[r2SCAN+rVV10] EtSH adsorbed on bare amorphous HfO2, molecular adsorption, coverage 0.84 nm⁻² (remark: one small patch, and a learned potential made the glass; at best metastable, as a reacted form is lower in r2SCAN+rVV10): deformation energy of the surface = 0.30 eV, deformation energy of the adsorbate = 0.10 eV, interaction energy of the deformed adsorbate and surface = -1.95 eV, nonlocal dispersion term of the adsorption energy = -0.36 eV
[HSE06 ΔSCF on r2SCAN+rVV10 geometries] hydroxylated hexagonal La2O3(0001) with a surface OH concentration of 10.0 × 10¹⁴ cm⁻², Zr atom (in C6H17N2OZr; bonded to 2 N and O, and to 2 O of the surface) of the adsorbed product of the step O-Zr(NEtMe)3* + H2O → O-Zr(NEtMe)2(OH)* + HNEtMe (earlier: Zr(NEtMe)4 binds at O-H and loses NEtMe as HNEtMe), adsorbate coverage of 0.83 per nm² (remark: not checked against measurements; one of several forms of this termination; the surface is metastable, as it has a lower form; the product may have lower forms; a little less sure, as it converged slowly; less sure for a transition metal in a compound): core-level Zr 3d5/2 binding-energy shift (relative to Zr bonded to 4 N in gaseous Zr(NEtMe)4) = -0.71 eV
[r2SCAN+rVV10] vitreous GeS2, one Cl2 molecule, most stable site in a single supercell, center 3.68 Å from the nearest unperturbed host atom, shortest guest–host distance d(Cl–S) = 2.65 Å, static (remark: a learned potential made the glass; for the intact gas, which may also react with the glass): Bader charge of the molecule = -0.22 e, bond length in the molecule = 2.107 Å, largest displacement of an atom of the glass = 0.15 Å, strain energy of the glass = 0.04 eV
[r²SCAN] amorphous In-Zn-O with In:Zn = 1:2, O atom (bonded to 2 In and 2 Zn; 3.95 Å from the defect) at an O vacancy (charge +2; the missing O was bonded to 5 Zn; nearest metals Zn at 2.0 Å, Zn at 2.1 Å, Zn at 2.1 Å, Zn at 2.5 Å and Zn at 2.5 Å) (remark: such values missed their lab check; a learned potential made the glass; includes a lasting rearrangement of the glass): quadrupole coupling C_Q of ¹⁷O = 1.03 MHz, field-gradient asymmetry η = 0.64